LaInCuTeSe2 in Pm; DFT-r2SCAN; average nearest-neighbor distance at the 4-coordinate Cu site 2.565 angstrom
Cu2AgAsSeS3 in Cm; DFT-PBEsol; average nearest-neighbor distance at the 4-coordinate Cu site 2.298 angstrom